| Crystal | Symmetry | Case | Theory | Result |
|---|---|---|---|---|
| Sr2HfSnO6 | P4/mmm | - | DFT-LDA | ΔE_f -3.20 eV/atom |
| cubic K2SiF6 | Fm-3m | -0.8% uniaxial strain along [001] | GGA-PBE | strain-induced change in total energy 0.177 meV per atom; axial stress under uniaxial loading (tensile positive) -0.187 GPa |
| Ta6O | C2/m | biaxial ε_∥ = -3%, (001) plane | GGA-PBEsol | length of lattice vector a 4.704 Å; b lattice parameter 9.303 Å; lattice parameter c 4.996 Å; density 16.82 g/cm3; average nearest-neighbor distance 2.146 Å; shortest center-to-vertex distance in the Ta coordination polyhedron 2.052 Å |
| SnO | - | sheet | r2SCAN meta-GGA | harmonic mean of the directional hole effective masses 1.074 mₑ |
| NaP2BiSe6 | P21 | under biaxial strain of +1% in the (001) plane, other dimensions fixed | GLLB-SC | calculated minimum vertical band gap 3.106 eV |
| Sn3S4Se2 | P-3m1 | P-3m1 chemical order, 33% hetero-pairs | PBE+D3(BJ) | ΔE_f -0.48 eV/atom |
| TaNbV2O10 | Pm | +2.4% biaxial strain in the (100) plane | r2SCAN meta-GGA | strain component in the direction normal to (100) -2.284 % |
| KAlZr2O6 | Amm2 | - | SevenNet-0 (machine-learned potential) | lowest zone-centre optic mode frequency (negative when imaginary) 75.75 cm⁻¹ |
| CeO2 | P42/mnm | - | GGA-PBEsol | energy relative to the fluorite phase 178.5 meV per atom |
| CdNiCl4 | - | sheet | GGA-PBE | IP 6.95 eV |
| Mg14SnSb | Amm2 | biaxial ε_∥ = -0.8%, (001) plane | PET-OMat-S (machine-learned potential) | average volume per atom 22.9 Å³/atom |
| PbSiAs2 | R3m | - | r2SCAN+rVV10 | average volume per atom 29.0 Å³/atom |